r²SCAN+rVV10 gives SnGeSeTe (Pmc21) (+1% biaxial strain in the (100) plane) a lattice constant a of 4.109 Å, a lattice constant b of 4.624 Å, a lattice constant c of 11.91 Å, a density of 5.838 g/cm³, a mean distance to the nearest neighbour of 2.648 Å and a shortest distance from Se to its first shell of neighbours of 2.520 Å.

r²SCAN+D3(BJ)-ATM predicts that Hf$_{2}$ZrS$_{6}$ (C2/m) ((001)-plane biaxial strain: -4.5%) has an energy relative to the unstrained cell of 30.97 meV/atom and a mean in-plane stress, positive in tension of -4.980 GPa.

PET-OMat-S (machine-learned potential) gives ordered Sc$_{0.5}$Ga$_{0.5}$N (R-3m) a volume of 10.7 Å³/atom.

HSE06@PBE predicts that zinc(II) sulfide (P6$_{3}$/mmc) has a computed smallest direct gap of 2.625 eV. Experimentally, ZnS (β, F-43m) has a band gap of 3.6 eV (0 K).

r2SCAN gives an atomically thin sheet of tin(II) selenide an ionization energy of 4.27 eV.

PBE predicts that Sr$_{2}$RuO$_{2}$S$_{2}$ (Imm2) has a density of states within about 0.2 eV of the Fermi level of 0.452 states/eV per atom.

PBE predicts that YLuAl2O6 (P-3m1) (P = 5 GPa) has a computed band gap of 3.96 eV.

PBE predicts that Ru$_{6}$Rh$_{7}$Co (P3m1) ((0001)-plane biaxial strain: +1%) has a net moment of 0.11 μB/atom.